Crystal & Symmetry & System & Method & Remark & Result \\
\hline
ZrSi$_{2}$ & Cmcm & $\mathrm{P_{i}}$ & r2SCAN meta-GGA & not checked against measurements; a host atom left its site as it relaxed & E$_{f}$ − E$_{f}$,min for P sites, Zr-rich limit bounded by zero native defect formation energy 3.85 eV; E$_{f}$ − E$_{f}$,min for P sites, Si-rich limit bounded by zero native defect formation energy 2.28 eV; relative formation energy of P (most stable site = 0) at chemical potentials midway between the two limits 3.06 eV \\
NiSi$_{2}$ & Fm$\bar{3}$m & $\mathrm{P_{i}}$ & RPBE & not checked against measurements; the real crystal may never be dilute in its defects; may not be converged with the cell's size & E$_{f}$ − E$_{f}$,min for P sites, Ni-rich limit bounded by zero native defect formation energy 3.00 eV; E$_{f}$ − E$_{f}$,min for P sites, Si-rich limit bounded by zero native defect formation energy 2.42 eV; relative formation energy of P (most stable site = 0) at chemical potentials midway between the two limits 2.67 eV \\